| formula | space group | case | functional | remark | result | measured |
|---|---|---|---|---|---|---|
| orthorhombic NiTbMg(001) surface | Cmcm | 5.9-Å-thick slab | DFT-PBEsol | - | work function 3.41 eV | - |
| CaPb4S5 | I4/m | neutral Ca-on-Pb antisite, 40-atom cell, from the pure elements | DFT-r2SCAN | - | formation energy -3.47 eV | - |
| hexagonal Mo₃RbS₃ | P6₃/m | substitutional Mn impurity at the Mo site, 8.33% Mn substitution | DFT-PBEsol | - | computed gap between filled and empty levels 0.000 eV | - |
| hexagonal scandium monosulphide(11-20) surface | P6₃/mmc | 9.0-Å-thick slab | DFT-HSE06 | - | density of states within about 0.4 eV of the Fermi level 0.453 states/eV per atom | - |
| InSn | Pmmn | - | mBEEF | - | density of states within about 0.4 eV of the Fermi level 0.459 states/eV per atom | - |
| tetragonal Ga₂PdRhLa(100) surface | P4/nmm | 8.7-Å-thick slab | DFT-HSE06 | doubtful: it includes the strain energy of another functional's geometry | surface energy 1.31 J/m2 | - |
| Ti2NbIn | P4/mmm | - | DFT-HSE06 | doubtful: it includes the strain energy of another functional's geometry | formation energy -0.18 eV/atom | - |
| Cd2SnSiO6 | R3 | Ga substituting for Sn, 1 in 4 | DFT-HSE06 | doubtful: the k-mesh, or the interpolation on it, may be too coarse | computed gap between filled and empty levels 0.000 eV | - |
| tetragonal CuAgYLa(110) surface | P4mm | 7.5-Å-thick slab | HISS | doubtful: it includes the strain energy of another functional's geometry | surface energy 0.95 J/m2 | - |
| tetragonal SnTi₂ | I4/mmm | neutral O in an interstitial position, Sn-rich limit, 27-atom supercell | r2SCAN+D3(BJ) | - | formation energy -4.78 eV | - |
| orthorhombic Hg₂ZnMg₃Sr₃Ba₃N₃ | Pmmm | - | BEEF-vdW | - | formation energy -0.39 eV/atom | - |
| NaCl-type baria | - | substitutional Mg impurity at the Ba site, 1-in-16 replacement | HSE12 | - | computed widest gap near the Fermi level 3.967 eV; computed gap between filled and empty levels 3.967 eV | undoped BaO (Fm-3m): band gap = 4.2 eV (single crystal) |
| cubic Co₄Ir₄Zr₃HfSc₄ | P-43m | - | DFT-PBEsol | - | formation energy -0.65 eV/atom | - |
| Au5In | P2/m | (110) surface, 11.4 Å film | vdW-DF3-opt1 | - | computed band gap 0.00 eV | - |
| orthorhombic Ag₂SiS₃ | Cmc2₁ | substitutional Fe impurity at the Si site, 1-in-6 replacement | DFT (LDA) | doubtful: it includes the strain energy of another functional's geometry | substitution energy 1.49 eV | - |
| triclinic Bi₃Rh₆Te₈Se | P1 | pair in the middle configuration | DFT-r2SCAN | - | lattice constant a 9.597 Å; lattice constant b 9.662 Å; lattice constant c 9.668 Å; shortest distance between the two Se atoms 5.022 Å | - |
| triclinic AlGa₆As₅Sb₂ | P1 | - | DFT-r2SCAN | - | lattice constant a 4.105 Å; lattice constant b 4.107 Å; lattice constant c 23.64 Å | - |
| trigonal Mo₂W₂S₅Te₃ | P3m1 | neutral Te vacancy (site 3 of 3), 48-atom cell, chemical potentials of the pure elements | DFT (LDA) | doubtful: it includes the strain energy of another functional's geometry | formation energy 2.15 eV | - |
| orthorhombic Ti₂CaO₄ | Cmcm | substitutional Y impurity at the Ca site, 1-in-6 replacement | DFT-HSE06 | - | substitution energy -0.20 eV | - |
| rhombohedral AcCsSSe(11-20) surface | R3m | 8.9-Å-thick slab | DFT-HSE06 | - | computed band gap 3.09 eV | - |
| tetragonal InWTi₂ | P4/mmm | - | TM | - | density of states within about 0.4 eV of the Fermi level 0.630 states/eV per atom | - |
| tetragonal Zn₂Sr₃Ba(110) surface | P4mm | 11.1-Å-thick slab | vdW-DF | - | work function 1.15 eV | - |
| tetragonal YGeS(100) surface | I4/mmm | 3.7-Å-thick slab | DFT-HSE06 | - | density of states within about 0.2 eV of the Fermi level 0.457 states/eV per atom | - |
| monoclinic PdCoFe₁₀ | C2/m | - | DFT-r2SCAN | - | mean distance from Co to its 8 nearest neighbours 2.504 Å; mean distance from Pd to its 8 nearest neighbours 2.532 Å | - |